Calculated properties

With r2SCAN on r2SCAN+rVV10 geometries, we obtain for an F atom (bonded to Cl; F-Cl 1.70 Å) of intact adsorbed ClF3 on non-crystalline HfO2 carrying 6.7 fluorine atoms per nm² of surface (coverage 0.84 × 10¹⁴ cm⁻²) (remark: one small patch, and a learned potential made the glass; the surface is metastable, as it has a lower form; partly dissociated, with a bond stretched by over 18%; at best metastable, as a reacted form is lower; less sure, as electrons probably drifted into a level that the hole pulls down) a F Bader charge (core-hole state, incl. hole charge) of 0.10 e and a Bader electron gain ΔN of the adsorbate in response to core ionization (overestimates the transferred charge) of 0.47.

Calculations on an F atom (bonded to 3 La of the surface) of reacted XeF2 (split into Xe (with no bond to the surface) and 2 × F (on La)) on hydroxylated (0001) slab of hexagonal La2O3 (OH coverage: 10.0 nm⁻²) (coverage 0.83 × 10¹⁴ cm⁻²) with r2SCAN on r2SCAN+rVV10 geometries (remark: one of several forms of this termination; the surface is metastable, as it has a lower form; other products may be lower) yield a ground-state partial charge on F from Bader analysis of -0.82 e.

With r2SCAN on r2SCAN+rVV10 geometries, we obtain for a surface F atom (bonded to Si, and to Al of the adsorbate; 0.1 Å above the adsorbate-free surface's top heavy atom) beside intact adsorbed AlCl3 on Si(100)-(2×1), with one F on each dimer atom (coverage 0.85 per nm²) (remark: at best metastable, as a reacted form is lower) a ground-state partial charge on F from Bader analysis of -0.91 e and a F Bader charge (core-hole state, incl. hole charge) of -0.12 e.

With r2SCAN on r2SCAN+rVV10 geometries, we obtain for an F atom (bonded to Si of the surface) of reacted SF4 (split into F3S (on Ge) and F (on Si)) on Si0.5Ge0.5(100)-(2×1), with one H on each dimer atom (coverage 0.82 per nm²) (remark: one random arrangement of the alloy; other products may be lower) a ground-state partial charge on F from Bader analysis of -0.86 e, a F Bader charge (core-hole state, incl. hole charge) of -0.06 e and a Bader electron gain ΔN of the adsorbate in response to core ionization (overestimates the transferred charge) of 0.17.

With DFT-r2SCAN, we obtain for one additional F atom incorporated in an amorphous Ta36Si14N50 matrix (single-cell value, site of lowest energy, neighbors Ta (2.22 Å), Ta (2.35 Å), Ta (2.40 Å), Ta (2.56 Å)) (remark: a most stable site has a host atom moved to another place, and a lower one may have been missed; a learned potential made the glass) an atoms-in-molecules (AIM) net charge on the F atom of -0.82 e, an estimated partial volume per F atom of 6.1 Å^3 and a Δr_max over all host atoms (found for N) of 2.55 angstrom.

With DFT-r2SCAN, we obtain for the bound F–vacancy pair, with the vacancy on the Ti site, in RuTi (space group Pm-3m) (F coordination: 1 Ru + 4 Ti, one Ru relocated (Ru site → Ti site)) a QTAIM atomic charge q(F) of -0.83 e and a QTAIM atomic basin volume of F of 9.2 Å^3.

Calculations on yttrium replacing calcium adjacent to interstitial fluorine in cubic CaF2 (charge 0, atom: F with 1 Y at 2.37 Å, 8 F at 2.41 to 2.57 Å and 5 Ca at 2.64 to 2.82 Å, part of the defect) with DFT-r2SCAN yield a ground-state q_Bader(F) of -0.83 e and a shift in the QTAIM atomic charge of F from its value in the defect-free crystal of 0.02 e.

Calculations on an F atom (bonded to As of the surface) of reacted ClF3 (split into Cl (on As), F (on As) and 2 × F (on Ga)) on clean GaAs(110) surface (coverage 0.74 × 10¹⁴ cm⁻²) with r2SCAN on r2SCAN+rVV10 geometries (remark: other products may be lower) yield a ground-state partial charge on F from Bader analysis of -0.68 e, a F Bader charge (core-hole state, incl. hole charge) of 0.01 e and a Bader electron gain ΔN of the adsorbate in response to core ionization (overestimates the transferred charge) of 0.21.